DFT results

With r²SCAN+rVV10, we obtain for a free-standing (101) film of 8 cation layers cut from polar orthorhombic (Pca21) ZrO2 (polar axis c, with 3 H2O taken up on each face per 37 Å² cell) (remark: not checked against measurements; it may have no barrier to the lower form; only metastable) an expansion (+) or contraction (−) of the 4–5 cation layer spacing relative to bulk (numbering starts at the face the polarization points toward) of 0.8 % and an expansion (+) or contraction (−) of the 6–7 cation layer spacing relative to bulk (numbering starts at the face the polarization points toward) of 0.9 %.